Compound & Symmetry & System & Method & Formation energy [eV] \\
\hline
monoclinic SrSb$_2$ & P2$_1$/m & neutral Sb vacancy, 2e site (0.44, 0.25, 0.89), under Sb-rich conditions & r2SCAN+rVV10 & 0.4 \\
rhombohedral indium gallium zinc oxide & R3m & neutral Zn vacancy, zinc chemical potential at its upper limit & DFT-r2SCAN & 6.8 \\
rhombohedral Ta$_{14}$AuS$_2$ & R$\bar{3}$ & neutral S vacancy, sulfur chemical potential at its upper limit & DFT-r2SCAN & 3.3 \\
triclinic copper tungstate & - & neutral O vacancy, 2i site at (0.28, 0.95, 0.91), O-rich conditions & DFT-r2SCAN & 3.1 \\
orthorhombic iridium monoboride & Cmcm & neutral B vacancy, boron chemical potential at its upper limit & DFT-r2SCAN & 0.8 \\
hexagonal Bi$_2$Cr$_3$O$_8$ & P6$_3$mc & neutral Bi vacancy, Wyckoff position 2b at (1/3, 2/3, 0), in the Bi-rich limit & r2SCAN+U & 3.8 \\
tetragonal Ti$_4$RuRh$_3$ & P4/mmm & neutral Ti vacancy, at (0, 0, 0.38), Wyckoff 2g, in the Ti-rich regime & DFT-r2SCAN & 1.4 \\
orthorhombic CaPtAl & Pnma & neutral Pt vacancy, platinum chemical potential at its upper limit & DFT-r2SCAN & 3.0 \\